Calculations on ordered ZnSe0.75Te0.25 (space group #25) with r²SCAN (remark: doubtful: it includes the strain energy of another functional's geometry) yield a heat of formation of -0.58 eV atom⁻¹.

With RPA@r2SCAN, we obtain for ordered Zr0.5Ti0.5GeO4 (space group #71) a heat of formation of -2.58 eV atom⁻¹.